First-principles data

Within HSE06@PBE, orthorhombic ordered Ge$_{0.25}$Si$_{0.75}$ in Pmn2$_1$ (+3% (010) biaxial strain, out-of-plane dimension fixed) is found to have a computed smallest direct gap of 1.070 eV. A two-dimensional crystal of As$_2$SeS$_2$ (both in-plane lattice constants changed by -2%) was studied in DFT (PBE), where its computed band gap equals 1.9 eV. rhombohedral ordered NiHf$_{0.5}$Ti$_{0.5}$O$_3$ in R3 was studied in DFT (PBE), where its lattice constant a equals 5.200 Å, its lattice constant c equals 13.88 Å, its density equals 6.741 g/cm³ and its mean distance to the nearest neighbour equals 1.978 Å. Within DFT (r2SCAN), tetragonal Ba$_4$PbTi$_5$O$_{15}$ in P4/mmm (ε_[110] = -1%, uniaxial) is found to have a mean transverse strain of 0.236 %.